Calculated properties

When RP-phase Sr$_4$Sn$_3$O$_{10}$ (zero-stress P21/c geometry, axes as in the high-symmetry RP parent cell, a ≤ b) is calculated with LDA (remark: this method missed its lab check; the Ruddlesden-Popper cell can't hold tilts that may lower it), the lattice constant a is 4.016 Å, the b-axis lattice constant is 4.016 Å, the c is 28.427 Å and the cell volume per formula unit is 229.19 Å3.

When an O atom (in CHO2; bonded to C, and to 2 Y of the surface) of reacted HCOOH (split into CHO2 (on Y) and H (on O)) on bixbyite Y$_2$O$_3$(111) fluorinated to 3.1 bridge-bonded F atoms nm⁻² (adsorbed at a surface density of 0.52 × 10¹⁴ per cm²) is calculated with HSE06 ΔSCF on r2SCAN+rVV10 geometries (remark: not checked against measurements; other products may be lower), the O 1s binding energy minus that of O bonded to C in gaseous HCOOH is -2.01 eV.